Computed values

| Formula | Symmetry | System | Method | Remark | Result |
|---|---|---|---|---|---|
| monoclinic Sr₂ZnO₂Br₂ | C2/m | - | DFT-PBEsol | - | bulk modulus 44 GPa |
| Sn2CN4 | Aea2 | +2.4% uniaxial strain along [001], other dimensions held | DFT-r2SCAN | - | calculated minimum direct band gap 2.021 eV |
| MgAs2O6 | P-31m | -2.4% uniaxial strain along [11-20], other dimensions held | DFT-PBEsol | without LO-TO splitting | highest optical phonon frequency at Γ 745 1/cm |
| tetragonal Ti₂V₂NiZn | I4̄m2 | - | DFT (LDA) | doubtful: it includes the strain energy of another functional's geometry | energy relative to the composition-weighted average of Ti₄NiZn and V₄NiZn in their P4/mmm forms 85.77 meV per atom |
| orthorhombic Ta₂ZrC₃ | Immm | - | DFT-HSE06 | doubtful: it includes the strain energy of another functional's geometry | ΔH_f -0.9 eV/atom |
| tetragonal ordered Hf₀.₅Ti₀.₅Au | P4mm | at p = 10 GPa | DFT-PBEsol | - | mean atomic volume 17 Å^3/atom |
| tetragonal BeCdSe₂ | I4̄2d | - | DFT-PBEsol | - | single-crystal elastic constant C13 51.02 GPa; single-crystal elastic constant C33 79.51 GPa; single-crystal elastic constant C44 38.07 GPa; ν_H 0.303; polycrystalline P-wave velocity 4.382 km s⁻¹; speed of sound (shear waves, polycrystal) 2.328 km s⁻¹ |
| AgCuSb | F-43m | -1.5% biaxial strain in the (001) plane | DFT-PBEsol | - | min. optical phonon freq. at Γ (imag. as negative) 105.8 1/cm |
| Ag4TiTe3S | Cm | - | DFT-HSE06 | - | ΔH_f -0.4 eV/atom |
| tetragonal BSi₂As | I4̄2d | - | Hartree-Fock | - | calculated E_g 6.1 eV |
| Ge2Si | I-4m2 | +4.5% shear strain between [001] and [110] | DFT-PBEsol | - | E(ε) − E(0) 9.129 meV per atom; shear stress 2.992 GPa |
| hexagonal Ca₂Cu₂AsSb | P6̄m2 | (101̄0) plane strained biaxially by +2.4%, remaining dimensions unchanged | DFT-r2SCAN | - | mean nearest-neighbour distance 2.725 Å; shortest Sb–X distance (X in the first shell) 2.508 Å; longest Sb bond length in the first coordination shell 2.519 Å |